Computed values

Formula  Case  Method  Remark  A_iso(⁸⁹Y) [MHz]  ⁸⁹Y dipolar hyperfine coupling constant T (A∥ = A_iso + 2T) [MHz]
C-type Y2O3  N_{O}–Ca_{Y} center, charge +1, spin 1/2, on the Y site with 6 O at a mean 2.28 Å, about C1 symmetry, nucleus: Y with 5 O at 2.21 to 2.33 Å and 1 N at 2.61 Å, 2.61 Å from the atom with the most spin  r2SCAN on HSE06 geometries  the isotropic part lacks core polarization  -9.58  -2.43